{"compound": "clean Si(111)-2×2 with adatoms", "system": "band of the antisymmetric deformation of GeH3 bonded to Si (2 modes per cell) at the reacting site after the step GeH4(g) → GeH3* + H* (at an adatom and the nearest rest atom (bare Si and bare Si)), supercell cross-section 1.5 nm²", "method": "DFT (PBEsol)", "remark": "not checked against measurements; the product may have lower forms; rough, from few k-points", "total in-plane IR intensity per cell (both components added) [km/mol]": 70}